Simulation summary

orthorhombic Sr2OIBr [Ima2]; r2SCAN meta-GGA; mean interatomic distance between bromine and its 10 nearest neighbouring atoms 3.588 Å